hexagonal K<sub>6</sub>AsBi (No. 187), +1% biaxial strain in the (10-10) plane; WC; strain energy E<sub>s</sub> 0.678 meV per atom; mean in-plane stress σ<sub>∥</sub> (positive = tensile) 0.258 GPa